{"compound": "wurtz-kesterite Ag2FeSiS4", "system": "spins parallel", "method": "GAM", "magnetization M [μB per atom]": 0.50}
{"compound": "Cs2CaMn2Te4", "space_group": "C2/m, monoclinic", "method": "CAM-B3LYP", "magnetization M [μB per atom]": 0.00}